Simulation summary

Calculations on a freestanding (101)-oriented tetragonal HfO$_2$ (P42/nmc) thin film with a thickness of 6 cation layers (indexed on a 3.6 × 3.6 × 5.2 Å cell, bare, doped with 2 Al for Hf and 1 O vacancy per 45 Å² cell, dopants in the middle layers) with r²SCAN+rVV10 (remark: not checked against measurements; the doped film is only metastable) yield a site-averaged aluminum effective coordination number of 4.0, an average length of the bonds formed by aluminum of 1.801 Å, a mean Bader charge q$_B$ of aluminum of 2.49 e, a closest Al···Al contact distance of 5.39 Å, a minimum distance r$_{min}$ from Al to the O vacancy site of 2.66 Å and a mean change of the bond vectors well away from the dopants of 0.13 Å.